Computed values

HSE06 on r2SCAN geometries gives an O atom (bonded to 2 In and 1 Ga; 2.76 Å from the defect) at an O vacancy holding one H (charge +1; as H on metal; the missing O was bonded to 3 In and 1 Ga; nearest metals Ga at 1.9 Å, In at 2.5 Å, In at 2.5 Å, In at 2.6 Å and Ga at 3.3 Å) in a-InGaZnO4 (low density, 5.53 g/cc) (remark: such values missed their lab check; a learned potential made the glass) a nuclear quadrupole coupling constant C_Q of ¹⁷O of 6.93 MHz. LAK on r2SCAN geometries gives an O atom (bonded to 2 In and 1 Zn; 2.65 Å from the defect) at interstitial H (charge -1; as H on metal; nearest metals Zn at 1.7 Å, Zn at 1.7 Å, In at 2.5 Å, Ga at 3.0 Å and Zn at 3.2 Å) in amorphous phase of In-Ga-Zn-O with 2:1:1 cation stoichiometry (remark: such values missed their lab check; a learned potential made the glass; usually not the lowest form at this charge) a nuclear quadrupole coupling constant C_Q of ¹⁷O of 2.67 MHz. HSE06 on r2SCAN geometries gives an O atom (bonded to 1 In and 2 Ga; to 1 In and 3 Ga without the defect; 1.79 Å from the defect) at an O vacancy (charge +2; the missing O was bonded to 2 In and 1 Ga; nearest metals Ga at 2.4 Å, In at 2.6 Å, Ga at 3.2 Å, In at 3.3 Å and Zn at 3.4 Å) in amorphous phase of In-Ga-Zn-O with 3:1:2 cation stoichiometry (remark: such values missed their lab check; a learned potential made the glass) a nuclear quadrupole coupling constant C_Q of ¹⁷O of 4.40 MHz. DFT (r2SCAN) gives an O atom (bonded to 2 Ga and 1 Zn; 2.75 Å from the defect) at an O vacancy (charge +2; the missing O was bonded to 1 In, 1 Ga and 1 Zn; nearest metals In at 2.3 Å, Zn at 2.5 Å, Ga at 2.7 Å, In at 3.4 Å and In at 3.5 Å) in amorphous phase of In-Ga-Zn-O with 1:1:4 cation stoichiometry (remark: such values missed their lab check; a learned potential made the glass) a nuclear quadrupole coupling constant C_Q of ¹⁷O of -4.49 MHz and a η (EFG) of 0.14.